DFT results

Task: estimate the optB88-vdW//rev-vdW-DF2 result for an adlayer of CuCp on Al/Cu-terminated η2-CuAl(001) (axes b < c < a) (1.48 nm² cell) (remark: not checked against measurements).
Answer: mean formation energy per adsorbate at 0.7 per nm², against Cu(s), CH4(g) and H2(g) 5.25 eV, mean formation energy per adsorbate at 1.4 per nm², against Cu(s), CH4(g) and H2(g) 5.11 eV, mean formation energy per adsorbate at 2.0 per nm², against Cu(s), CH4(g) and H2(g) 5.21 eV, mean formation energy per adsorbate at 2.7 per nm², against Cu(s), CH4(g) and H2(g) 5.16 eV, mean formation energy per adsorbate at 3.4 per nm², against Cu(s), CH4(g) and H2(g) 5.31 eV and mean formation energy per adsorbate at 4.1 per nm², against Cu(s), CH4(g) and H2(g) 5.45 eV